At the harmonic transition-state theory on r2SCAN+rVV10//rev-vdW-DF2 level, the Langmuir–Hinshelwood step Al(CH3)2* + MoOCl3* → Al(CH3)2Cl* + MoOCl2* on Mo(110) (remark: the same calculation in rev-vdW-DF2 missed its lab check on barriers; further bonds break past the saddle) shows a 200 °C forward rate constant per site at unit coverages, log10(k/s⁻¹) of 10.2, a 300 °C forward rate constant per site at unit coverages, log10(k/s⁻¹) of 10.6, a 400 °C forward rate constant per site at unit coverages, log10(k/s⁻¹) of 10.8 and a log₁₀(k_−1/s⁻¹), reverse step, per site with θ = 1 for each reacting adsorbate, T = 300 °C of 12.2. At the harmonic transition-state theory on rev-vdW-DF2 level, the splitting of SiH3SiHSiH3* into SiH3SiH* and SiH3* on the NiSi2(111) surface with silicon as the outermost layer (remark: this method missed its lab check on barriers) shows a log10 of the forward rate constant in s⁻¹ at 200 °C of 6.7, a log10 of the forward rate constant in s⁻¹ at 300 °C of 7.6, a log10 of the forward rate constant in s⁻¹ at 400 °C of 8.2 and a log₁₀(k_−1/s⁻¹), reverse step, per site with θ = 1 for each reacting adsorbate, T = 300 °C of 5.1. At the harmonic transition-state theory on r2SCAN+rVV10//rev-vdW-DF2 level, Ir(111): SiHOC(CH3)(CHC(CH3)(O))* -> SiOC(CH3)(CHC(CH3)(O))* + H* (remark: the same calculation in rev-vdW-DF2 missed its lab check on barriers) shows a log10 of the forward rate constant in s⁻¹ at 200 °C of 10.2, a log10 of the forward rate constant in s⁻¹ at 300 °C of 10.7, a log10 of the forward rate constant in s⁻¹ at 400 °C of 11.1 and a log₁₀(k_−1/s⁻¹), reverse step, per site with θ = 1 for each reacting adsorbate, T = 300 °C of 9.6. At the harmonic transition-state theory on r2SCAN+rVV10//rev-vdW-DF2 level, the surface step Rh(CH2CHCHCH2)* + O* → Rh* + CH2CHCHCH2O* on the Rh(211) surface (remark: the same calculation in rev-vdW-DF2 missed its lab check on barriers; the saddle is only one stage's, and another may be higher; DFT didn't follow the whole path; the slab's lower magnetic state isn't used) shows a 200 °C forward rate constant per site at unit coverages, log10(k/s⁻¹) of -8.4, a 300 °C forward rate constant per site at unit coverages, log10(k/s⁻¹) of -4.7, a 400 °C forward rate constant per site at unit coverages, log10(k/s⁻¹) of -2.1 and a log₁₀(k_−1/s⁻¹), reverse step, per site with θ = 1 for each reacting adsorbate, T = 300 °C of 2.2. According to harmonic transition-state theory on rev-vdW-DF2, CH2CHC(O)CHC(a) → CHCHC(O)CHC(a) + H(a) on the Ru(0001) facet (remark: this method missed its lab check on barriers) has a log10 of the forward rate constant in s⁻¹ at 200 °C of 9.7, a log10 of the forward rate constant in s⁻¹ at 300 °C of 10.2, a log10 of the forward rate constant in s⁻¹ at 400 °C of 10.6 and a log₁₀(k_−1/s⁻¹), reverse step, per site with θ = 1 for each reacting adsorbate, T = 300 °C of 7.2. According to harmonic transition-state theory on r2SCAN+rVV10//rev-vdW-DF2, *AlH(CH3)2I → *Al(CH3)2I + *H on Al3Ti(110) (Al-terminated) (remark: the same calculation in rev-vdW-DF2 missed its lab check on barriers; a bond is so stretched that an adsorbate may be little more than its pieces) has a log10 of the forward rate constant in s⁻¹ at 200 °C of 11.7, a log10 of the forward rate constant in s⁻¹ at 300 °C of 11.9 and a log10 of the forward rate constant in s⁻¹ at 400 °C of 12.0. According to harmonic transition-state theory on r2SCAN+rVV10//rev-vdW-DF2, the reaction SiN(CH3)2* → N(CH3)2* + Si* on Si-terminated C54-TiSi2(111) (remark: the same calculation in rev-vdW-DF2 missed its lab check on barriers; the surface itself rearranges) has a log10 of the forward rate constant in s⁻¹ at 200 °C of 7.4, a log10 of the forward rate constant in s⁻¹ at 300 °C of 8.2, a log10 of the forward rate constant in s⁻¹ at 400 °C of 8.8 and a log₁₀(k_−1/s⁻¹), reverse step, per site with θ = 1 for each reacting adsorbate, T = 300 °C of 7.4. At the harmonic transition-state theory on RPBE//rev-vdW-DF2 level, the surface dissociation step AlHI2* + * → AlHI* + I* on Al/Rh-terminated RhAl(110) (remark: a bond is so stretched that an adsorbate may be little more than its pieces) shows a log10 of the forward rate constant in s⁻¹ at 200 °C of 11.1, a log10 of the forward rate constant in s⁻¹ at 300 °C of 11.3, a log10 of the forward rate constant in s⁻¹ at 400 °C of 11.4 and a log₁₀(k_−1/s⁻¹), reverse step, per site with θ = 1 for each reacting adsorbate, T = 300 °C of 4.8. According to harmonic transition-state theory on rev-vdW-DF2, the CHCHCHC* fragmentation step giving CHCHC* + CH* on an Al3Sc(111) slab with an Al/Sc mixed termination (remark: this method missed its lab check on barriers; a much lower path may exist) has a log10 of the forward rate constant in s⁻¹ at 200 °C of -1.3, a log10 of the forward rate constant in s⁻¹ at 300 °C of 1.2, a log10 of the forward rate constant in s⁻¹ at 400 °C of 3.0 and a log₁₀(k_−1/s⁻¹), reverse step, per site with θ = 1 for each reacting adsorbate, T = 300 °C of 5.5. At the harmonic transition-state theory on optB88-vdW//rev-vdW-DF2 level, bond scission in SiFI* yielding SiF* + I* on hexagonal MoSi2(10-11) terminated by Si atoms (remark: the same calculation in rev-vdW-DF2 missed its lab check on barriers; the surface itself rearranges) shows a log10 of the forward rate constant in s⁻¹ at 200 °C of 8.5, a log10 of the forward rate constant in s⁻¹ at 300 °C of 9.3, a log10 of the forward rate constant in s⁻¹ at 400 °C of 9.8 and a log₁₀(k_−1/s⁻¹), reverse step, per site with θ = 1 for each reacting adsorbate, T = 300 °C of 5.7. At the harmonic transition-state theory on RPBE//rev-vdW-DF2 level, the reaction SiCl4* → SiCl3* + Cl* on Si-terminated PtSi(011) (axes b < a < c) precovered with 15.8 Si per nm² (in-plane cell area 1.58 nm²) (remark: the search may have missed a lower arrangement of the layer; may be too fast, as any rise to the separated fragments isn't counted; the reactant is unbound in this method, so this means little) shows a log10 of the forward rate constant in s⁻¹ at 200 °C of 2.3, a log10 of the forward rate constant in s⁻¹ at 300 °C of 4.0 and a log10 of the forward rate constant in s⁻¹ at 400 °C of 5.2. At the harmonic transition-state theory on rev-vdW-DF2 level, the dissociation of Cu(acac)2* into Cu(CH3C(O)CHC(CH2)O)(acac)* and H* on the Cu(111) surface (acac: acetylacetonate) (remark: this method missed its lab check on barriers) shows a log10 of the forward rate constant in s⁻¹ at 200 °C of 2.1, a log10 of the forward rate constant in s⁻¹ at 300 °C of 3.9, a log10 of the forward rate constant in s⁻¹ at 400 °C of 5.1, a log₁₀(k_−1/s⁻¹), reverse step, per site with θ = 1 for each reacting adsorbate, T = 300 °C of 5.1 and a base-10 logarithm of the reactive sticking coefficient at 300 °C of -0.7.